| Crystal | Space group | Case | Functional | Relaxed interlayer spacing d_1,2 (layers numbered from the top) [Å] | Relaxed interlayer spacing d_2,3 (layers numbered from the top) [Å] | Relaxed interlayer spacing d_3,4 (layers numbered from the top) [Å] |
|---|---|---|---|---|---|---|
| iridium | Fm-3m, cubic | free-standing (110) nanofilm (thickness 3.95 nm), 29-atomic-layer-thick film | r²SCAN | 1.171 | 1.439 | 1.355 |